Computed values

We ran r2SCAN meta-GGA on CSi₂O₆ (C222) and found that its heat of formation is -2.2 eV per atom.